First-principles data

Compound  Space group  Case  Theory  Ionization potential [eV]
luzonite-type In0.75Ga0.25As(110) surface  P-43m  terminated by As over 2 In, from the bulk band edges  r2SCAN+rVV10  5.04
orthorhombic dibarium silicide(101) surface  Pnma  terminated by Ba over Si, from the bulk band edges  DFT-r2SCAN  2.25